rhombohedral F6 Fe1 Ni1 (space group R-3) by DFT (r2SCAN) (remark: doubtful: the run may have ended in a false, metastable or unconverged electronic or spin state) → formation energy -2.25 eV/atom
orthorhombic Ag1 Al2 Cu1 (space group Pmm2) by DFT (r2SCAN) → DOS within ~0.2 eV of E_F 0.185 states/eV per atom, average v_F 8.332 10⁵ m/s, isotropically averaged Drude plasma energy 5.754 eV, product of resistivity and electron mean free path, averaged over directions 17.00 10⁻¹⁶ Ω m²